melt-quenched amorphous 58.2HfO2-36ZrO2-5.8Ta2O5 (mol%) by DFT-r2SCAN (remark: a learned potential made the glass) => static dielectric constant 19.6
melt-quenched amorphous La0.74Hf0.15Y0.11O1.372N0.136 by DFT-r2SCAN (remark: a learned potential made the glass) => static dielectric constant 26.6